Calculated properties

Compound, Space group, Theory, Remark, Result
Li2HfI6, "P-31m, #162", rVV10, -, hole effective mass (harmonic mean over directions) 0.565 mₑ; shear modulus (VRH average) 9.32 GPa; Young's modulus (Voigt–Reuss–Hill average) 23.58 GPa; C11 37.41 GPa; C12 11.74 GPa
ordered MgSiPSb0.5As0.5, "P1, #1", rMS-RPBEl, -, hole effective mass (harmonic mean over directions) 0.305 mₑ; ΔH_mix relative to MgSiPAs (Cc) and MgSiPSb (Cc) 9.508 meV atom⁻¹
ordered RbSbS0.5Se1.5, "P1, #1", r2SCAN, -, hole effective mass (harmonic mean over directions) 1.960 mₑ
CaZnOTe, P63mc, PBEsol, -, hole effective mass (harmonic mean over directions) 0.297 mₑ; shear modulus (VRH average) 26.79 GPa; Young's modulus (Voigt–Reuss–Hill average) 69.14 GPa; C11 107.7 GPa; C12 47.20 GPa
ordered Cd0.25Hg0.25Zn0.5Se, "I-4, #82", r2SCAN+SOC, -, hole effective mass (harmonic mean over directions) 0.197 mₑ; ΔH_mix relative to CdZnSe2 (I-42d) and HgZnSe2 (I-42d) 0.276 meV atom⁻¹
AlB7P8, "P3m1, #156", PBEsol, -, hole effective mass (harmonic mean over directions) 0.364 mₑ; shear modulus (VRH average) 126.9 GPa; Young's modulus (Voigt–Reuss–Hill average) 297.2 GPa; largest normal-mode wavenumber at the simulation cell's Brillouin-zone center 767.0 cm⁻¹; ΔH_mix relative to BP (P63mc) and AlP (P63mc) 142.7 meV atom⁻¹; Poisson's ratio (Hill) 0.171
CaTlAlS4, "Cmcm, #63", LDA, doubtful, hole effective mass (harmonic mean over directions) 1.407 mₑ
Ba2SnPbO6, C2/m, PBEsol, doubtful, hole effective mass (harmonic mean over directions) 1.608 mₑ
ordered NaAl0.5Ga0.5Se2, "I-42m, #121", r2SCAN, doubtful, hole effective mass (harmonic mean over directions) 0.655 mₑ
YAlWO6, "P312, #149", r2SCAN, -, hole effective mass (harmonic mean over directions) 1.815 mₑ
AlGeTe3, "P-31m, #162", r2SCAN+rVV10, -, hole effective mass (harmonic mean over directions) 0.320 mₑ
ordered In0.2Al0.8P, "I-4, #82", r2SCAN, -, hole effective mass (harmonic mean over directions) 0.342 mₑ
Ba2PtSe, "R-3m, #166", PBEsol, -, hole effective mass (harmonic mean over directions) 0.272 mₑ; shear modulus (VRH average) 20.74 GPa; Young's modulus (Voigt–Reuss–Hill average) 53.46 GPa; C11 68.35 GPa; C12 24.70 GPa
ordered PbMgS1.5Se0.5, "R-3m, #166", PBEsol, doubtful: the gap is so narrow that the bands may be inverted, hole effective mass (harmonic mean over directions) 0.292 mₑ
ordered InGaTe0.5Se2.5, "Cm, #8", PBEsol+D3(BJ), doubtful, hole effective mass (harmonic mean over directions) 0.675 mₑ
PbCd2Se3, "Imm2, #44", rev-vdW-DF2, doubtful, hole effective mass (harmonic mean over directions) 0.550 mₑ